DFT results

Within r2SCAN, BaIn2Te2Se2 (space group #5) (remark: doubtful) is found to have a hole effective mass mh* harmonically averaged over directions of 0.882 m_e.